Simulation summary

Crystal	Space group	System	Method	Mean κ_lat at room temperature obtained by solving the phonon Boltzmann equation with r2SCAN force constants [W/m·K]	Lowest directional κL at room temperature (r2SCAN, phonon BTE) [W/m·K]	max/min LTC anisotropy at room temperature (DFT-r2SCAN + BTE)	Average relative linewidth ⟨Γ/ω⟩ at room temperature from the r2SCAN phonon Boltzmann equation [%]	Relative coherence contribution to the lattice thermal conductivity at room temperature (BTE, r2SCAN) [%]
BaCu₂O₄	No. 65	temperature: 300	Boltzmann equation in r2SCAN	12.41	4.26	6.30	1.44	2.18